First-principles data

rhombohedral AlCo (space group R-3m), lattice fixed to that of AgAl / GGA-PBE (remark: doubtful) / Fermi-surface average of vF: 2.432 10⁵ m/s
cubic CaLaMg4 (space group F-43m) / MACE-MPA-0 (machine-learned potential) / compression modulus: 31 GPa